Calculated properties

Cs₂AgI (cesium silver iodide) in P4/mmm by HSE06 -> theoretical energy band gap 1.10 eV
ordered Cs₀.₅K₁.₅AuSb in Pm by M06-HF -> theoretical energy band gap 5.62 eV